* P6_3/mmc Hf(0001) deposited on Fm-3m Cu(111), lattice match 2: r2SCAN+rVV10 work of separation 3.91 J/m2, minimum distance across the interface d_min 2.52 Å, ΔΦ (Hf relative to Cu) -0.521 eV
* Fm-3m Al(100) on Fm-3m ThP(100): r2SCAN+rVV10 work of separation 1.44 J/m2, minimum distance across the interface d_min 2.44 Å, ΔΦ (Al relative to ThP) 1.47 eV
* Pnma GeSe(001) deposited on F-43m ScPdSb(110), lattice match 2: r2SCAN+rVV10 work of separation 0.832 J/m2, minimum distance across the interface d_min 2.34 Å, interfacial dipole 0.0258 eV
* Pm-3n W(110) deposited on R-3m HgIn(01-12): r2SCAN+rVV10 work of separation 2.94 J/m2, minimum distance across the interface d_min 2.82 Å, ΔΦ (W relative to HgIn) 0.819 eV